Calculated properties

gaseous WF(OH), name: fluoro(hydroxo)tungsten | ωB97M-V without VV10//ωB97X-D3(BJ) (remark: a ground state's spin is unsure) | dipole moment 3.11 D
α-GaN, Fe_Ga–v_N complex, charge +3, spin 5/2, about C3v symmetry, nucleus: N with 1 Fe at 1.90 Å and 3 Ga at 1.94 to 2.00 Å, 1.9 Å from the atom with the most spin, mean of 3 alike | r2SCAN on HSE06 geometries (remark: in a test radical the isotropic part was over 25% off the all-electron value) | isotropic ¹⁴N hyperfine coupling a 5.09 MHz | axial ¹⁴N hyperfine coupling b (A∥ = a + 2b) 0.72 MHz
intermetallic MgCu₄In [F-43m], r2SCAN lattice parameters and atomic positions | r2SCAN + spin-orbit coupling | mean Fermi velocity 8.23 ×10⁵ m/s
a-HfO₂ with an OH site density of 6.7 sites/nm², tris(dimethylamino)(methyl)silane adsorbed, 1.19 nm² supercell | r2SCAN+rVV10 (remark: one patch of a glass that a learned potential made) | change in the cell's dipole moment on adsorption (positive if its positive end points outward) 0.38 e Å | zero-point correction to the adsorption energy 0.10 eV | harmonic entropy of adsorption (250 °C, 1 bar) -225 J/(mol K)